Calculated properties

Q: What does DFT (PBEsol) give for MoIr2Zn (P4/mmm)?
A: The elastic constant C13 is 208.2 GPa, the elastic constant C33 is 337.9 GPa, the elastic constant C44 is 164.4 GPa, the VRH Poisson's ratio is 0.282, the polycrystalline P-wave velocity is 5.294 km/s and the polycrystalline shear wave velocity is 2.915 km/s.